Simulation summary

LiAgNpCl6 (space group P-31c); DFT-HSE06; theoretical band gap: 3.08 eV
V2Ir5Pd (space group Amm2); DFT-r2SCAN; theoretical band gap: 0.00 eV